Simulation summary

NdCuO2 (#166), at a temperature of 300 K by r²SCAN → lattice thermal conductivity κL 6.5 W m⁻¹ K⁻¹, isotopically pure lattice thermal conductivity 6.6 W m⁻¹ K⁻¹, lattice contribution to the thermal conductivity with 100 nm grains 4.4 W m⁻¹ K⁻¹, lattice contribution to the thermal diffusivity 3.3 mm²/s, constant-volume heat capacity 2.00 MJ/(m³ K), anharmonic phonon line width in % of frequency (heat-capacity-weighted average) 3.6
In3AlSb4 (I-42m) by r2SCAN+SOC (remark: The undoped crystal's own electrons and holes change the coefficient by 10 μV/K or more up to 10¹⁸ per cm³ at 600 K and up to 10¹⁹ at 900 K, and the second set's often at heavier doping and lower temperature too. Those values, of which some even have their sign reversed, hang on the gap, and on giving electrons and holes the same relaxation time. r2SCAN usually makes a gap too narrow. HSE06 gives these bands a gap of 0.64 eV) → Sa (undoped, 300 K) -521 μV K⁻¹, Sa (undoped, 600 K) -259 μV K⁻¹, Sa (undoped, 900 K) -205 μV K⁻¹, Seebeck coefficient Sc of the undoped material at 300 K -502 μV K⁻¹, Seebeck coefficient Sc of the undoped material at 600 K -243 μV K⁻¹, Seebeck coefficient Sc of the undoped material at 900 K -174 μV K⁻¹
Cd3O2S (Cc), holes by HSE06+SOC → (S²σ/τ)_max at T = 300 K 7.6 ×10¹⁰ W/(m K² s), (S²σ/τ)_max at T = 600 K 24 ×10¹⁰ W/(m K² s), (S²σ/τ)_max at T = 900 K 36 ×10¹⁰ W/(m K² s)
BaLaCuTe2Se (Cmcm), electrons by HSE06+SOC → Seebeck coefficient at 900 K and a carrier concentration of 1e+18 cm⁻³ -545 μV K⁻¹, Seebeck coefficient at 900 K and a carrier concentration of 1e+19 cm⁻³ -350 μV K⁻¹, Seebeck coefficient at 900 K and a carrier concentration of 1e+20 cm⁻³ -167 μV K⁻¹
zirconia (ZrO2) (#29) by r²SCAN → temperature coefficient of the valence band edge at 300 K (fixed lattice) 0.35 meV/K, zero-point renormalization of the valence band maximum at fixed lattice parameters 263 meV, valence band edge shift at 300 K (fixed lattice) 315 meV
barium metaniobate (BaNb2O6) (#12), at a temperature of 300 K by r²SCAN → median mean free path of heat-carrying phonons 8.4 nm, median speed of heat-carrying phonons 2.6 km s⁻¹, median phonon lifetime (heat-carrying modes) 3.8 ps
LaAl(PO4)2 (#147) by r²SCAN (remark: without LO-TO splitting) → highest-frequency Γ mode without LO–TO splitting 1129 cm⁻¹
CdBeS2 (#122) by r²SCAN → effective LO phonon energy ħω_LO 44 meV
BaIr2B2 (#139), Ir 4f7/2 core-level photoemission by HSE06 → binding energy below the Fermi energy 60.17 eV
low-temperature La2WO6, conduction electrons by HSE06 (remark: The electrons are so heavy that they may hop rather than move in bands, which the calculation assumes) → Seebeck coefficient at 300 K and a carrier concentration of 1e+18 cm⁻³ -711 μV K⁻¹, Seebeck coefficient at 300 K and a carrier concentration of 1e+19 cm⁻³ -513 μV K⁻¹, Seebeck coefficient at 300 K and a carrier concentration of 1e+20 cm⁻³ -314 μV K⁻¹, Seebeck coefficient at 300 K and a carrier concentration of 1e+21 cm⁻³ -114 μV K⁻¹
CsSmS2 (#166) by r2SCAN+rVV10 → shortest Sm–S bond length 2.82 Å, shortest Cs–S bond length 3.48 Å
InAsSe3 (#36), conduction electrons by r2SCAN+SOC (remark: The undoped crystal's own electrons and holes change the coefficient by 10 μV/K or more up to 10¹⁸ per cm³ at 900 K, and the second set's often at heavier doping and lower temperature too. Those values hang on the gap, and on giving electrons and holes the same relaxation time. r2SCAN usually makes a gap too narrow. HSE06 gives these bands a gap of 1.12 eV) → Seebeck coefficient at 600 K and a carrier concentration of 1e+18 cm⁻³ -517 μV K⁻¹, Seebeck coefficient at 600 K and a carrier concentration of 1e+19 cm⁻³ -330 μV K⁻¹, Seebeck coefficient at 600 K and a carrier concentration of 1e+20 cm⁻³ -184 μV K⁻¹, Seebeck coefficient at 600 K and a carrier concentration of 1e+21 cm⁻³ -84 μV K⁻¹